Compound	System	Theory	Remark	Result
a-Si<sub>3</sub>N<sub>4</sub> with an areal density of 4.3 per nm² for NH<sub>2</sub> and 4.3 per nm² for NH	reaction C6H5S* + H2O → PhSH + OH* at a full inhibitor layer of benzenethiol (bound by PhSH + NH2* → C6H5S* + NH3; 3.4 per nm²), lateral cell area: 1.16 nm²	r2SCAN+rVV10	one patch of a glass that a learned potential made; the slab has a lower form	Bader charge of the reacting Si atom at the transition state 3.10 e; Bader charge of the reacting S atom at the transition state -0.46 e; Bader charge of the reacting O atom at the transition state -1.34 e; Bader charge of the reacting H atom at the transition state 0.57 e
amorphous SiO2 with 4.1 OH per nm²	etch step (*O)3SiF + H2O(g) → (*O)2SiF(OH) + *OH (H2O breaking the Si-O back bond), at a site where one Si atom starts bonded to F at 1.58, O at 1.60, O at 1.61, O at 1.64 Å, 1.45 nm² cell	r2SCAN+rVV10	one patch of a glass that a learned potential made; one site of one small amorphous model; the reference surface relaxed to a lower form; the surface is metastable, as it has a lower form	Bader charge of the reacting Si atom at the transition state 3.35 e; Bader charge of the reacting H atom at the transition state 0.66 e